Relaxed structures from a DFT study of As on N's site at the perfect screw dislocation in BN (F-43m)

They can include metastable forms and reference structures, such as a clean host or a free molecule. Learned potentials proposed many of the starting structures, and made any amorphous part.

Carriers that the clean core traps (288 B and 288 N atoms, charge +2, net moment 2 μB), relaxed in r2SCAN:
576
Lattice="13.5706 -12.5353 1.2763 13.1723 12.5353 -1.2763 0 0 10.2107" pbc="T T T"
N 7.884 5.99 -0.601
B 9.375 6.497 -0.476
N 9.374 8.049 -0.454
N 10.878 3.887 -0.35
N 16.783 6.029 -0.359
B 18.263 6.553 -0.435
N 15.316 3.933 -0.273
B 12.354 4.423 -0.309
B 16.783 4.472 -0.329
N 12.346 5.986 -0.334
B 13.82 6.523 -0.31
N 13.813 8.086 -0.285
B 10.853 8.577 -0.339
B 15.283 8.623 -0.28
N 10.846 10.137 -0.253
N 13.874 1.826 -0.154
B 15.327 2.371 -0.191
N 15.266 10.191 -0.201
B 12.306 10.68 -0.17
N 12.475 -0.288 0.031
N 16.869 -0.233 0.026
B 9.519 0.205 0.007
B 25.095 0.229 0.011
B 2.738 0.288 0.023
B 13.917 0.258 -0.016
B 16.921 -1.807 0.195
N 8.155 -0.388 0.245
B 7.032 0.398 0.245
N 2.705 1.853 0.167
N 11.045 -2.398 0.252
B 4.152 2.403 0.252
N 4.158 3.953 0.341
B 19.945 -3.908 0.515
N 19.946 -2.339 0.469
B 8.079 -1.877 0.483
N 7.13 1.859 0.517
B 22.024 2.335 0.477
N 22.011 3.89 0.508
B 5.634 4.476 0.46
B 7.13 6.53 0.607
B 6.574 -3.908 0.761
N 6.574 -2.339 0.807
B 21.45 -1.876 0.793
N 20.501 1.859 0.759
B 8.652 2.335 0.799
N 8.64 3.89 0.768
B 19.005 4.476 0.816
N 10.121 5.97 0.846
N 19.012 6.025 0.792
N 5.089 -4.421 0.861
N 17.529 3.954 0.935
B 10.13 4.412 0.868
B 11.602 6.501 0.921
B 16.037 6.546 0.94
N 11.596 8.062 0.948
N 21.526 -0.388 1.032
B 20.403 0.398 1.031
B 17.523 2.403 1.024
N 13.101 3.908 0.999
B 14.57 4.448 0.993
N 14.564 6.01 0.966
N 16.033 8.109 0.963
B 13.068 8.599 1.003
B 3.55 -1.807 1.081
N 11.661 1.8 1.082
N 16.077 1.853 1.109
B 13.121 2.343 1.081
N 13.053 10.164 1.083
B 14.51 10.707 1.119
N 25.846 -0.288 1.245
N 10.289 -0.317 1.343
N 14.671 -0.26 1.301
N 3.498 -0.233 1.25
N 19.072 -0.205 1.305
B 11.724 0.229 1.265
B 22.89 0.205 1.27
B 0.546 0.258 1.292
B 4.913 0.33 1.335
B 16.109 0.288 1.253
B 14.709 -1.829 1.433
N 11.86 -10.736 1.471
B 13.32 -10.192 1.472
B 13.267 -3.936 1.55
N 13.252 -2.371 1.47
B 10.302 -1.882 1.526
N 4.903 1.88 1.526
N 13.301 -8.627 1.553
B 14.769 -8.087 1.559
N 14.763 -6.525 1.587
B 11.801 -6.035 1.631
B 16.237 -5.99 1.612
N 11.795 -4.474 1.604
N 16.232 -4.426 1.589
B 17.707 -3.899 1.632
N 17.691 -2.326 1.552
B 19.155 -1.8 1.586
N 22.799 1.777 1.595
B 10.329 -8.123 1.684
N 10.32 -6.565 1.706
N 8.835 -2.42 1.7
B 6.356 2.415 1.708
N 19.211 -6.511 1.76
B 8.828 -3.96 1.773
N 6.387 3.942 1.787
B 7.329 -6.006 1.946
N 20.702 -4.448 1.876
B 21.256 4.437 1.873
N 7.33 -4.448 1.953
N 19.758 3.943 2.042
B 7.884 4.437 1.956
N 7.884 5.99 1.951
B 22.2 -3.96 2.056
N 22.206 -2.42 2.129
B 19.727 2.415 2.121
B 9.375 6.497 2.077
B 18.263 6.553 2.117
N 9.374 8.049 2.099
B 4.335 -3.899 2.197
B 5.784 -1.8 2.243
N 9.428 1.777 2.234
N 10.878 3.887 2.202
B 12.354 4.423 2.244
B 16.783 4.472 2.224
N 12.346 5.986 2.219
N 16.783 6.029 2.194
B 13.82 6.523 2.243
B 10.853 8.576 2.214
N 4.32 -2.326 2.276
B 23.673 -1.882 2.303
N 18.274 1.88 2.303
B 10.901 2.321 2.284
N 15.316 3.933 2.279
N 13.813 8.086 2.268
B 15.283 8.623 2.273
N 10.846 10.137 2.3
N 13.874 1.826 2.398
B 15.327 2.371 2.362
N 15.266 10.191 2.352
B 12.306 10.68 2.382
N 1.299 -0.26 2.528
N 23.66 -0.317 2.486
N 5.701 -0.206 2.523
B 13.917 0.258 2.536
B 18.284 0.33 2.494
N 12.475 -0.288 2.583
N 16.869 -0.233 2.579
B 9.519 0.205 2.559
B 25.095 0.229 2.563
B 2.738 0.288 2.575
N 14.073 -10.709 2.707
B 15.526 -10.164 2.743
B 12.505 -1.855 2.723
B 16.921 -1.807 2.748
N 2.705 1.853 2.72
B 11.1 -10.214 2.821
N 15.515 -8.602 2.826
N 14.012 -4.449 2.837
B 15.482 -3.913 2.832
N 11.045 -2.398 2.805
N 15.465 -2.345 2.753
N 8.155 -0.388 2.798
B 7.032 0.398 2.797
B 4.152 2.403 2.804
N 11.077 -8.649 2.903
B 12.553 -8.112 2.861
B 16.982 -8.063 2.881
N 12.545 -6.55 2.886
N 16.983 -6.506 2.911
B 14.019 -6.013 2.863
B 11.052 -3.959 2.891
N 4.158 3.953 2.894
B 9.574 -6.038 3.028
B 18.462 -5.983 2.988
N 9.574 -4.487 3.006
N 18.46 -4.421 2.968
N 19.946 -2.339 3.022
B 8.079 -1.877 3.036
B 22.024 2.335 3.03
B 5.634 4.476 3.013
B 19.945 -3.908 3.068
N 7.13 1.859 3.07
N 22.011 3.89 3.061
N 8.083 -6.545 3.154
B 7.13 6.53 3.159
B 6.574 -3.908 3.313
B 21.45 -1.877 3.346
N 20.501 1.859 3.312
N 8.64 3.89 3.321
N 19.012 6.025 3.345
N 5.089 -4.421 3.414
N 6.574 -2.339 3.36
B 8.652 2.335 3.352
B 10.13 4.412 3.421
B 19.005 4.476 3.369
N 10.121 5.97 3.399
N 17.529 3.954 3.487
B 14.57 4.448 3.546
N 14.564 6.01 3.518
B 11.602 6.501 3.474
B 16.037 6.546 3.493
N 11.596 8.062 3.501
N 16.033 8.109 3.516
B 3.55 -1.807 3.633
N 21.526 -0.388 3.584
B 20.404 0.398 3.584
N 11.661 1.8 3.634
B 13.121 2.343 3.633
B 17.523 2.403 3.577
N 13.101 3.908 3.552
B 13.068 8.599 3.555
N 13.053 10.164 3.636
N 16.077 1.853 3.662
B 14.51 10.707 3.672
N 25.846 -0.288 3.798
N 3.498 -0.233 3.803
B 11.724 0.229 3.818
B 22.891 0.205 3.822
B 0.546 0.258 3.845
B 16.109 0.288 3.806
N 10.289 -0.317 3.896
N 14.671 -0.26 3.854
N 19.073 -0.205 3.858
B 4.913 0.33 3.887
N 11.86 -10.736 4.024
B 13.32 -10.192 4.024
N 13.252 -2.371 4.022
B 14.709 -1.829 3.986
N 13.301 -8.627 4.106
B 14.769 -8.087 4.112
N 14.763 -6.525 4.14
N 16.232 -4.426 4.142
B 13.267 -3.936 4.102
N 17.691 -2.326 4.105
B 10.302 -1.882 4.078
B 19.155 -1.8 4.139
N 22.8 1.777 4.147
N 4.903 1.88 4.078
B 10.329 -8.123 4.237
B 11.801 -6.035 4.184
B 16.237 -5.99 4.165
N 11.795 -4.474 4.157
B 17.707 -3.899 4.185
N 10.32 -6.565 4.259
N 19.211 -6.511 4.313
B 8.828 -3.96 4.325
N 8.835 -2.42 4.253
B 6.356 2.415 4.26
N 6.387 3.942 4.339
N 20.702 -4.448 4.428
B 21.256 4.437 4.426
B 7.329 -6.006 4.498
N 7.33 -4.448 4.506
B 7.884 4.437 4.509
N 7.884 5.99 4.504
B 22.2 -3.96 4.609
N 19.758 3.942 4.595
B 9.375 6.497 4.629
B 4.335 -3.899 4.75
N 22.206 -2.421 4.681
B 19.727 2.415 4.674
N 16.783 6.029 4.747
B 18.263 6.553 4.67
N 9.374 8.049 4.651
N 4.32 -2.326 4.829
B 5.784 -1.8 4.795
N 9.428 1.777 4.786
B 10.901 2.321 4.837
N 10.878 3.887 4.755
N 15.316 3.933 4.832
B 12.354 4.423 4.796
B 16.783 4.472 4.777
N 12.346 5.986 4.771
B 13.82 6.523 4.795
N 13.813 8.086 4.82
B 10.853 8.577 4.766
B 15.283 8.623 4.826
B 23.673 -1.882 4.856
N 18.274 1.88 4.856
B 15.327 2.371 4.915
N 10.846 10.137 4.853
N 15.266 10.191 4.905
B 12.306 10.68 4.935
N 23.661 -0.317 5.038
B 18.284 0.33 5.047
N 13.874 1.826 4.951
N 1.299 -0.26 5.081
N 12.475 -0.288 5.136
N 5.701 -0.206 5.076
N 16.869 -0.233 5.131
B 9.519 0.205 5.112
B 25.095 0.229 5.116
B 2.738 0.288 5.128
B 13.917 0.258 5.089
N 14.073 -10.709 5.259
B 15.526 -10.164 5.296
N 15.465 -2.345 5.306
B 12.505 -1.855 5.275
B 16.921 -1.807 5.301
B 7.032 0.398 5.35
N 2.705 1.853 5.273
B 11.1 -10.214 5.374
N 15.515 -8.602 5.378
B 12.553 -8.112 5.414
B 16.982 -8.063 5.434
N 12.545 -6.55 5.439
B 14.019 -6.013 5.415
N 14.012 -4.449 5.39
B 11.052 -3.959 5.444
B 15.482 -3.913 5.385
N 11.045 -2.398 5.358
N 8.155 -0.388 5.35
B 4.152 2.403 5.357
N 4.158 3.953 5.447
N 11.077 -8.649 5.456
N 16.983 -6.506 5.464
B 18.462 -5.983 5.54
N 18.46 -4.421 5.521
B 9.574 -6.038 5.581
N 9.574 -4.487 5.559
B 19.945 -3.908 5.621
N 19.946 -2.339 5.574
B 8.079 -1.877 5.588
N 7.13 1.859 5.622
B 22.023 2.335 5.582
N 22.011 3.89 5.614
B 5.634 4.476 5.565
N 8.083 -6.545 5.706
B 7.13 6.53 5.712
B 6.574 -3.908 5.866
N 6.574 -2.339 5.912
B 21.45 -1.877 5.898
N 20.501 1.859 5.864
B 8.652 2.335 5.905
N 8.64 3.89 5.873
B 19.005 4.476 5.922
N 19.012 6.025 5.898
N 5.089 -4.421 5.966
N 17.529 3.954 6.04
B 10.13 4.412 5.973
N 10.121 5.97 5.952
B 11.602 6.501 6.027
B 16.037 6.546 6.046
N 21.526 -0.389 6.135
B 20.403 0.398 6.137
B 17.523 2.403 6.13
N 13.101 3.908 6.105
B 14.57 4.448 6.098
N 14.564 6.01 6.071
N 11.596 8.062 6.054
N 16.033 8.109 6.068
B 13.068 8.599 6.108
B 3.55 -1.807 6.186
N 11.661 1.8 6.187
N 16.077 1.853 6.214
B 13.121 2.343 6.186
N 13.053 10.164 6.188
B 14.51 10.707 6.225
N 10.289 -0.317 6.449
N 14.671 -0.26 6.406
N 25.846 -0.288 6.351
N 3.498 -0.233 6.356
N 19.073 -0.205 6.411
B 11.724 0.229 6.371
B 22.89 0.205 6.375
B 0.546 0.258 6.398
B 4.913 0.33 6.44
B 16.109 0.288 6.359
B 14.709 -1.829 6.539
N 11.86 -10.736 6.576
B 13.32 -10.192 6.577
N 13.252 -2.371 6.575
B 10.302 -1.882 6.631
N 4.903 1.88 6.631
N 13.301 -8.628 6.658
B 14.769 -8.087 6.665
N 14.763 -6.525 6.692
B 11.801 -6.035 6.737
B 16.237 -5.99 6.717
N 11.795 -4.474 6.709
N 16.232 -4.426 6.695
B 13.267 -3.936 6.655
B 17.707 -3.899 6.737
N 17.691 -2.326 6.658
B 19.155 -1.8 6.691
N 22.799 1.777 6.701
B 10.329 -8.124 6.79
N 10.32 -6.565 6.812
N 8.835 -2.42 6.806
B 6.356 2.415 6.813
N 19.211 -6.511 6.865
B 8.828 -3.96 6.878
N 6.387 3.942 6.892
N 20.702 -4.448 6.981
B 21.255 4.437 6.978
B 7.329 -6.006 7.051
N 7.33 -4.448 7.059
N 19.758 3.943 7.147
B 7.884 4.437 7.061
N 7.884 5.99 7.057
B 22.199 -3.96 7.162
N 22.206 -2.42 7.234
B 19.727 2.415 7.227
B 9.375 6.497 7.182
B 18.263 6.553 7.223
N 9.374 8.049 7.204
B 4.335 -3.9 7.302
B 5.784 -1.8 7.348
N 9.428 1.777 7.339
N 10.878 3.887 7.308
B 12.354 4.423 7.349
B 16.783 4.472 7.329
N 12.346 5.986 7.324
N 16.783 6.029 7.299
B 13.82 6.523 7.348
B 10.853 8.577 7.319
N 4.32 -2.326 7.382
B 23.673 -1.882 7.408
N 18.274 1.88 7.409
B 10.901 2.321 7.389
N 15.316 3.933 7.385
N 13.813 8.086 7.373
B 15.283 8.623 7.379
N 10.846 10.137 7.405
N 13.874 1.826 7.504
B 15.327 2.371 7.467
N 15.266 10.191 7.457
B 12.306 10.68 7.488
N 1.299 -0.26 7.633
N 23.66 -0.317 7.591
N 5.701 -0.206 7.629
B 13.917 0.258 7.642
B 18.284 0.33 7.599
N 12.475 -0.288 7.689
N 16.869 -0.233 7.684
B 9.519 0.205 7.665
B 25.095 0.229 7.669
B 2.738 0.288 7.681
N 14.073 -10.709 7.812
B 15.526 -10.164 7.848
B 12.505 -1.855 7.828
N 2.705 1.853 7.825
B 11.1 -10.214 7.927
N 15.515 -8.602 7.931
N 14.012 -4.449 7.943
B 15.482 -3.913 7.937
N 11.045 -2.398 7.91
N 15.465 -2.345 7.859
B 16.921 -1.807 7.853
N 8.155 -0.388 7.903
B 7.032 0.398 7.902
B 4.152 2.403 7.91
N 11.077 -8.649 8.008
B 12.553 -8.112 7.967
B 16.982 -8.063 7.987
N 12.545 -6.55 7.992
N 16.983 -6.506 8.016
B 14.019 -6.013 7.968
B 11.052 -3.959 7.997
N 4.158 3.953 7.999
B 9.574 -6.038 8.134
B 18.462 -5.983 8.093
N 9.574 -4.487 8.112
N 18.46 -4.421 8.073
N 19.946 -2.339 8.127
B 8.079 -1.877 8.141
B 22.024 2.334 8.135
B 5.634 4.476 8.118
B 19.945 -3.908 8.173
N 7.13 1.859 8.175
N 22.011 3.891 8.166
N 8.083 -6.545 8.259
B 7.13 6.53 8.265
B 6.574 -3.908 8.419
N 20.501 1.859 8.417
N 8.64 3.89 8.426
N 5.089 -4.421 8.519
N 6.574 -2.339 8.465
B 21.45 -1.877 8.451
B 8.652 2.335 8.457
B 10.13 4.412 8.526
B 19.005 4.476 8.474
N 10.121 5.971 8.504
N 19.012 6.025 8.45
N 17.529 3.954 8.593
N 14.564 6.01 8.624
B 11.602 6.501 8.579
B 16.038 6.546 8.598
N 11.596 8.062 8.606
N 16.033 8.109 8.621
B 3.55 -1.807 8.739
N 21.526 -0.388 8.688
B 20.403 0.398 8.689
N 11.661 1.8 8.74
B 13.121 2.343 8.739
B 17.523 2.403 8.683
N 13.101 3.908 8.657
B 14.57 4.448 8.651
B 13.068 8.599 8.661
N 13.053 10.164 8.741
N 16.077 1.853 8.767
B 14.51 10.707 8.777
N 25.846 -0.288 8.903
N 3.498 -0.233 8.908
B 11.724 0.229 8.923
B 22.89 0.205 8.928
B 16.109 0.288 8.911
N 10.289 -0.317 9.001
N 14.671 -0.26 8.959
N 19.072 -0.206 8.963
B 0.546 0.258 8.95
B 4.913 0.33 8.993
N 11.86 -10.736 9.129
B 13.32 -10.192 9.13
N 13.252 -2.371 9.128
B 14.709 -1.829 9.091
N 13.301 -8.627 9.211
B 14.769 -8.087 9.217
N 14.763 -6.525 9.245
N 16.232 -4.426 9.247
B 13.267 -3.936 9.208
N 17.691 -2.326 9.21
B 10.302 -1.882 9.184
B 19.155 -1.8 9.244
N 4.903 1.88 9.183
B 10.329 -8.123 9.342
B 11.801 -6.035 9.289
B 16.237 -5.99 9.27
N 11.795 -4.474 9.262
B 17.707 -3.899 9.29
N 22.8 1.777 9.253
N 10.32 -6.565 9.364
N 19.211 -6.51 9.418
B 8.828 -3.96 9.431
N 8.835 -2.42 9.358
B 6.356 2.415 9.366
N 6.387 3.942 9.445
N 20.702 -4.448 9.534
B 21.255 4.437 9.531
B 7.329 -6.006 9.604
N 7.33 -4.448 9.611
B 7.884 4.437 9.614
B 22.199 -3.96 9.714
N 19.758 3.943 9.7
N 22.206 -2.42 9.787
B 19.727 2.415 9.779
B 4.335 -3.9 9.855
N 4.32 -2.326 9.934
B 5.784 -1.8 9.901
N 9.428 1.777 9.892
B 10.901 2.321 9.942
B 23.673 -1.882 9.961
N 18.274 1.88 9.961
N 23.66 -0.317 10.143
N 1.299 -0.26 10.186
N 5.701 -0.206 10.181
B 18.284 0.33 10.152
N 14.073 -10.709 10.365
B 15.526 -10.164 10.401
N 15.465 -2.345 10.411
B 12.505 -1.855 10.381
B 11.099 -10.215 10.479
N 15.515 -8.602 10.484
B 12.553 -8.112 10.519
B 16.982 -8.063 10.539
N 12.545 -6.55 10.544
B 14.019 -6.013 10.521
N 14.012 -4.449 10.495
B 11.052 -3.959 10.549
B 15.482 -3.913 10.49
N 11.077 -8.649 10.561
N 16.983 -6.506 10.569
B 18.462 -5.983 10.646
N 18.46 -4.421 10.626
B 9.574 -6.038 10.686
N 9.574 -4.487 10.664
N 8.083 -6.545 10.812
